Simulation summary

V_O with added N near the a-Al2O3/a-InGaZnO4 interface, 6.6 Å into the amorphous InGaZnO4 from interface 2 / HISS (remark: one site in one model; the defect moves or rebonds away from this site; includes a wider rearrangement of the stack; an unsure charge correction; the same calculation in HSE06 missed its lab check) / transition level above valence band of amorphous InGaZnO4 (+5/-1): 2.51 eV
N_O defect near the interface between amorphous SiO2 and the amorphous InGaZnO4 beneath it, 1.3 Å into the amorphous InGaZnO4 from interface 1 / r²SCAN (remark: one site in one model; one charge is only metastable; the glass itself may hold the carrier; includes a wider rearrangement of the stack; a lower state of another sort isn't counted; an unsure charge correction; its depth differs with its charge; the same calculation in HSE06 missed its lab check) / transition level above valence band of amorphous InGaZnO4 (+7/+5): -0.38 eV